DFT results

intermetallic V₃TiRh₂ (P4mm); LDA; DOS within ~0.2 eV of E_F 1.187 states/eV per atom
ruthenium dinitride (RuN₂) (Pnnm), at a pressure of 3 GPa; optB88-vdW; DOS within ~0.2 eV of E_F 0.428 states/eV per atom
LaMn₂GeSi (I4mm); HSE06; DOS within ~0.2 eV of E_F 0.244 states/eV per atom; spin polarization around the Fermi energy -33.55 %; highest spin moment of any atom 4.135 μ_B
MnP-type iridium monosilicide (Pnma); LDA; DOS within ~0.2 eV of E_F 0.448 states/eV per atom
La2PdCuGe2 (P-6m2), +2.4% uniaxial strain along [1-100], other dimensions held; r²SCAN; DOS within ~0.2 eV of E_F 0.555 states/eV per atom; strain energy per atom 6.266 meV per atom; uniaxial tensile stress (negative in compression) 3.503 GPa
L12 Pt₃Ti (Pm3̄m); LDA (remark: doubtful); DOS within ~0.2 eV of E_F 0.484 states/eV per atom
AgCu6Ge (P-6m2); HISS; DOS within ~0.2 eV of E_F 0.211 states/eV per atom
intermetallic SrScPt₂Zn (I4̄m2); LDA; DOS within ~0.2 eV of E_F 0.495 states/eV per atom
dimagnesium stannide (Mg₂Sn) (P6₃/mmc), lattice parameters set to Mg₂Ga values; TM (remark: doubtful); DOS within ~0.2 eV of E_F 0.364 states/eV per atom
BaFe2C2 (I4/mmm); MS1; DOS within ~0.2 eV of E_F 0.625 states/eV per atom
intermetallic CaYAg₂Ga₄ (Amm2); r²SCAN; DOS within ~0.2 eV of E_F 0.290 states/eV per atom
Y2CuAu (Fm-3m), on the lattice of Y2CuGa; MS-PBEl; DOS within ~0.2 eV of E_F 0.546 states/eV per atom; mean carrier speed at the Fermi energy 4.786 10⁵ m/s